DFT results

rev-vdW-DF2 gives the reaction IrF2* + H* → IrF* + HF* on Ir(211) an Ir-F separation at the saddle point for the dissociating bond of 2.09 Å, a r(F···H) of the newly forming bond in the transition structure of 1.40 Å, a modulus of the imaginary harmonic frequency of the transition structure on a rigid slab of 578 1/cm, a total net Bader charge of the adsorbed species in the TS geometry of -0.21 e and a ZPE correction to Ea,fwd of -0.06 eV.